lithium indate (LiInO2) (space group P6_3/mmc), at p = 4 GPa by WC -> ΔH relative to P-6m2 57.10 meV per atom